First-principles data

crystal & case & functional & remark & initial-state Ga 1s binding energy relative to the average for gallium in the defect-free film [eV] & Ga 1s binding energy shift in the initial-state approximation, relative to the same atom without the defect [eV] \\
\hline
low-density a-InGaZnO₄ (ρ = 4.75 g/cm³) & Ga atom (neighbours O at 1.82, 1.85 and 1.88 Å; H at 1.62 Å; nearest metal Zn at 2.96 Å; 1.62 Å from the defect) at an O vacancy holding two H (charge +2; as one H on metal and a hydroxyl; the missing O was bonded to 2 In, 1 Ga and 1 Zn; nearest metals Zn at 2.0 Å, Ga at 2.1 Å, In at 2.6 Å, In at 2.7 Å and Ga at 3.3 Å) & r2SCAN & not checked against measurements; a learned potential made the glass; without the cell's charged background, about 0.2 eV higher per unit of positive charge; with the core hole its sign may differ & 0.45 & 0.39 \\